Formula, Space group, Method, Result
monoclinic Pb3S2I2, C2/m, DFT-HSE06, calculated Eg (direct) 1.91 eV
rhombohedral Sr2Cu8Ga9, R-3m, DFT-r2SCAN, formation energy per atom -0.18 eV per atom